compound	space group	functional	average volume per atom [A^3/atom]
Ni2Cu	P-3m1	PET-OMat-S (machine-learned potential)	11.0